{"compound": "Al₃Cr", "space_group": "I4/mmm, #139", "system": "uniaxial [001] strain of +1%", "method": "SOGGA11", "remark": "not the ground state", "theoretical bandgap [eV]": 0.00}